DFT results

Nb3 Ru1 (Fm-3m, #225)
functional: WC
formation energy: -0.2 eV per atom

Ba1 Ce2 Se3 (P-3m1, #164)
functional: PBEsol+SOC
mean density of states in a window of roughly ±0.2 eV centred on EF: 2.888 states/eV per atom
largest local spin magnetic moment μ_spin: 0.754 μB
magnitude of the largest atomic orbital magnetic moment: 0.778 μB

Ge4 S2 Se1 Te1 (C2/m, #12)
functional: AM05
remark: doubtful: the gap is so narrow that the bands may be crossed or inverted
calculated minimum vertical band gap: 0.046 eV

Ag1 Hf2 Pd3 (P4mm, #99), +1% uniaxial strain along [001], other dimensions held
functional: r²SCAN
mean density of states in a window of roughly ±0.2 eV centred on EF: 0.344 states/eV per atom
E_strained − E_unstrained: 1.410 meV atom⁻¹
uniaxial stress (tension positive): 2.458 GPa

I1 Mg1 S1 Sb1 Se1 (C2/m, #12)
functional: r2SCAN+SOC
energy relative to the composition-weighted average of MgSbSe2I and MgSbS2I in their C2/m forms: 2.552 meV atom⁻¹

Au1 K1 Rb1 Sb1 (P21/m, #11)
functional: r²SCAN
formation energy: -0.6 eV per atom

Ca4 Ni1 (Pm-3m, #221)
functional: r²SCAN
remark: without LO-TO splitting
highest-frequency Γ mode without LO–TO splitting: 200 1/cm

Ag4 As2 Ba1 P2 Sr3 (Cm, #8)
functional: r²SCAN
avg. distance from Sr to its 12 NNs: 3.342 Å
avg. distance from Ba to its 12 NNs: 3.406 Å